DFT results

Compound	Symmetry	Functional	Magnetic moment [μB per atom]
Tl$_{2}$TaF$_{7}$	P-4m2, no. 115	r2SCAN	0.00
Li$_{2}$Fe$_{2}$(PO$_{4}$)(P$_{2}$O$_{7}$)	P1, no. 1	r²SCAN+U	0.00